Calculated properties

Crystal; Space group; Case; Theory; Remark; Result
FeRhAl₂ intermetallic; P4/mmm, #123; -; DFT (PBEsol); -; average volume per atom 12.3 Å³/atom
ruthenium iron zinc carbide RuFe₂ZnC; P4/mmm, #123; +1.2% axial strain in the [001] direction; mBEEF; -; average volume per atom 11.6 Å³/atom
ZrNb3Se8; R-3m; -2.4% biaxial strain in the (0001) plane; rev-vdW-DF2; -; "density of states within about 0.4 eV of the Fermi energy 0.515 states/eV per atom; strain energy per atom 12.77 meV atom⁻¹; direction-averaged in-plane stress σip (positive for tension) -3.731 GPa"
HfZr₂PdNi₃Sb₄; Pm, #6; +1.6% isotropic strain within the (001) plane; hybrid DFT (HSE06); -; calculated bandgap energy 0.00 eV
copper oxide CuO; P4₂/mmc, #131; shear strain of +4.5% between the [001] and [100] directions; hybrid DFT (HSE06); doubtful; calculated min. direct gap 1.102 eV
MgPbZn₂Se₂S₂; Cm, #8; -; DFT (PBEsol); -; effective mass of electrons 0.23 m_0
tin bismuth selenide SnBiSe₃; R3̄, #148; -1.6% isotropic strain within the (0001) plane; r2SCANh; -; calculated min. direct gap 0.942 eV
K₂Sc₂As₂O; I4/mmm, #139; -; SevenNet-0 (machine-learned potential); doubtful: it includes the strain energy of another functional's geometry; formation energy -1.54 eV atom⁻¹